compound; symmetry; case; method; surface energy [J/m2]
ScAlNb2N4; P-3m1; (01-11) surface; r²SCAN; 2.5
Ti13Ga3B20; Pmmm; (010) surface; r²SCAN; 1.7